monoclinic In₂Y₇Se₃ [#12]; r²SCAN; average bond length from In to its 6 closest atoms: 3.266 Å; average bond length from Y to its 6 closest atoms: 3.129 Å
monoclinic Sn₃In₃Ir₄ [#10]; r²SCAN; average bond length from In to its 6 closest atoms: 2.809 Å
Ag4AlInGa2S8 [C2/m]; r²SCAN; average bond length from In to its 6 closest atoms: 2.576 Å; average bond length from Al to its 6 closest atoms: 2.429 Å
monoclinic GaInSc₆N₈ [#5]; r²SCAN; average bond length from In to its 6 closest atoms: 2.298 Å; average bond length from Ga to its 6 closest atoms: 2.229 Å
orthorhombic In₂AlRhY₃Ge₂ [#40]; r²SCAN; average bond length from In to its 6 closest atoms: 2.858 Å
monoclinic In₂O₃ [#12]; r²SCAN; average bond length from In to its 6 closest atoms: 2.226 Å
Li2ScInTe4 [Fdd2]; HSE; average bond length from In to its 6 closest atoms: 2.981 Å